DFT results

compound, symmetry, system, functional, computed energy band gap [eV]
CuInBr4 (copper indium bromide), C2/m, -1.2% biaxial strain in the (100) plane, rev-vdW-DF2, 0.30